DFT results

Calculations on an As_O center in zincite (ZnO) (neutral, 1 unpaired electron, 1e20 defects/cm³) with r2SCAN + T-matrix and Boltzmann transport (remark: this method missed its lab check; leaves out scattering by the defect's spin or reorientation; the longest shear waves are probably too slow) yield a mean phonon-defect scattering rate τ⁻¹ at 0.5 THz from the force-constant perturbation VK alone of 0.29 ns⁻¹ and a mean phonon-defect scattering rate τ⁻¹ at 1 THz from the force-constant perturbation VK alone of 4.9 ns⁻¹.

Calculations on a Pᵢ center in 4H-SiC (P6₃mc, hexagonal) (4H polytype, charge +1, no free-carrier scattering, 1e20 defects/cm³) with PBEsol (partly with r2SCAN force constants) + T-matrix and Boltzmann transport (remark: the same calculation in r2SCAN missed its lab check on dopants that give free carriers; the defect's scattering is probably a little low; from a small supercell, whose images affect the defect strongly) yield a mean phonon-defect scattering rate τ⁻¹ at 2 THz from the force-constant perturbation VK alone of 1.1 ns⁻¹, a mean phonon-defect scattering rate τ⁻¹ at 3 THz from the force-constant perturbation VK alone of 7.6 ns⁻¹, a mean phonon-defect scattering rate τ⁻¹ at 4 THz from the force-constant perturbation VK alone of 38 ns⁻¹, a mean phonon-defect scattering rate τ⁻¹ at 6 THz from the force-constant perturbation VK alone of 170 ns⁻¹, a mean phonon-defect scattering rate τ⁻¹ at 8 THz from the force-constant perturbation VK alone of 170 ns⁻¹ and a mean phonon-defect scattering rate τ⁻¹ at 12 THz from the force-constant perturbation VK alone of 140 ns⁻¹.

Calculations on P on Si's site in β-Si3N4 (P63/m) (charge +1, no free-carrier scattering, 1e20 defects/cm³) with HSE06 (partly with r2SCAN force constants) + T-matrix and Boltzmann transport (remark: the same calculation in r2SCAN missed its lab check on dopants that give free carriers; the defect's scattering is probably a little low; this method makes the pure crystal's conductivity far too high) yield a mean phonon-defect scattering rate τ⁻¹ at 2 THz from the force-constant perturbation VK alone of 0.032 ns⁻¹, a mean phonon-defect scattering rate τ⁻¹ at 3 THz from the force-constant perturbation VK alone of 0.40 ns⁻¹, a mean phonon-defect scattering rate τ⁻¹ at 4 THz from the force-constant perturbation VK alone of 0.67 ns⁻¹, a mean phonon-defect scattering rate τ⁻¹ at 6 THz from the force-constant perturbation VK alone of 3.8 ns⁻¹, a mean phonon-defect scattering rate τ⁻¹ at 8 THz from the force-constant perturbation VK alone of 13 ns⁻¹ and a mean phonon-defect scattering rate τ⁻¹ at 12 THz from the force-constant perturbation VK alone of 26 ns⁻¹.

With PBEsol (partly with r2SCAN force constants) + T-matrix and Boltzmann transport, we obtain for B on In's site in zinc-blende InAs (F-43m) (neutral, 1e20 defects/cm³) (remark: the same calculation in r2SCAN missed its lab check; the host's gap nearly or wholly closes in this functional) a mean phonon-defect scattering rate τ⁻¹ at 0.5 THz from the force-constant perturbation VK alone of 0.094 ns⁻¹, a mean phonon-defect scattering rate τ⁻¹ at 1 THz from the force-constant perturbation VK alone of 4.1 ns⁻¹, a mean phonon-defect scattering rate τ⁻¹ at 1.5 THz from the force-constant perturbation VK alone of 53 ns⁻¹ and a mean phonon-defect scattering rate τ⁻¹ at 2 THz from the force-constant perturbation VK alone of 61 ns⁻¹.

Calculations on a Mg_Ga center in zinc-blende GaAs (charge -1, no free-carrier scattering, 1e20 defects/cm³) with r2SCAN + T-matrix and Boltzmann transport (remark: this method missed its lab check on dopants that give free carriers; the defect's scattering is probably a little low) yield a mean phonon-defect scattering rate τ⁻¹ at 0.5 THz from the force-constant perturbation VK alone of 0.019 ns⁻¹, a mean phonon-defect scattering rate τ⁻¹ at 1 THz from the force-constant perturbation VK alone of 0.40 ns⁻¹, a mean phonon-defect scattering rate τ⁻¹ at 1.5 THz from the force-constant perturbation VK alone of 4.7 ns⁻¹, a mean phonon-defect scattering rate τ⁻¹ at 2 THz from the force-constant perturbation VK alone of 49 ns⁻¹, a mean phonon-defect scattering rate τ⁻¹ at 3 THz from the force-constant perturbation VK alone of 27 ns⁻¹ and a mean phonon-defect scattering rate τ⁻¹ at 4 THz from the force-constant perturbation VK alone of 1.8 ns⁻¹.

Calculations on interstitial O in wurtzite AlN (P63mc) (charge +1, 1 unpaired electron, no free-carrier scattering, 1e20 defects/cm³) with r2SCAN + T-matrix and Boltzmann transport (remark: this method missed its lab check on dopants that give free carriers; the defect's scattering is probably a little low; leaves out scattering by the defect's spin or reorientation) yield a mean phonon-defect scattering rate τ⁻¹ at 2 THz from the force-constant perturbation VK alone of 0.28 ns⁻¹, a mean phonon-defect scattering rate τ⁻¹ at 3 THz from the force-constant perturbation VK alone of 1.8 ns⁻¹, a mean phonon-defect scattering rate τ⁻¹ at 4 THz from the force-constant perturbation VK alone of 7.6 ns⁻¹, a mean phonon-defect scattering rate τ⁻¹ at 6 THz from the force-constant perturbation VK alone of 100 ns⁻¹, a mean phonon-defect scattering rate τ⁻¹ at 8 THz from the force-constant perturbation VK alone of 100 ns⁻¹ and a mean phonon-defect scattering rate τ⁻¹ at 12 THz from the force-constant perturbation VK alone of 58 ns⁻¹.

Calculations on As on Ga's site in wurtzite GaN (P63mc) (charge +2, no free-carrier scattering, 1e20 defects/cm³) with HSE06 (partly with r2SCAN force constants) + T-matrix and Boltzmann transport (remark: the same calculation in r2SCAN missed its lab check on dopants that give free carriers; the defect's scattering is probably a little low) yield a mean phonon-defect scattering rate τ⁻¹ at 1 THz from the force-constant perturbation VK alone of 0.0067 ns⁻¹, a mean phonon-defect scattering rate τ⁻¹ at 1.5 THz from the force-constant perturbation VK alone of 0.040 ns⁻¹, a mean phonon-defect scattering rate τ⁻¹ at 2 THz from the force-constant perturbation VK alone of 0.15 ns⁻¹, a mean phonon-defect scattering rate τ⁻¹ at 3 THz from the force-constant perturbation VK alone of 1.2 ns⁻¹, a mean phonon-defect scattering rate τ⁻¹ at 4 THz from the force-constant perturbation VK alone of 7.0 ns⁻¹ and a mean phonon-defect scattering rate τ⁻¹ at 6 THz from the force-constant perturbation VK alone of 39 ns⁻¹.

Calculations on a Li_Ge center in diamond-cubic Ge (Fd-3m, cubic) (charge -1, 2 unpaired electrons, no free-carrier scattering, 1e20 defects/cm³) with r2SCAN + T-matrix and Boltzmann transport (remark: this method missed its lab check on dopants that give free carriers; leaves out scattering by the defect's spin or reorientation; rough, as its electronic state depends on the k-points; rough, as an atom is too loosely held to be harmonic) yield a mean phonon-defect scattering rate τ⁻¹ at 0.5 THz from the force-constant perturbation VK alone of 0.28 ns⁻¹, a mean phonon-defect scattering rate τ⁻¹ at 1 THz from the force-constant perturbation VK alone of 22 ns⁻¹, a mean phonon-defect scattering rate τ⁻¹ at 1.5 THz from the force-constant perturbation VK alone of 91 ns⁻¹, a mean phonon-defect scattering rate τ⁻¹ at 2 THz from the force-constant perturbation VK alone of 110 ns⁻¹, a mean phonon-defect scattering rate τ⁻¹ at 3 THz from the force-constant perturbation VK alone of 88 ns⁻¹ and a mean phonon-defect scattering rate τ⁻¹ at 4 THz from the force-constant perturbation VK alone of 170 ns⁻¹.